HSE06+D3 predicts that GeBr3 (R-3, No. 148) has a cell volume per atom of 38.7 Å³/atom.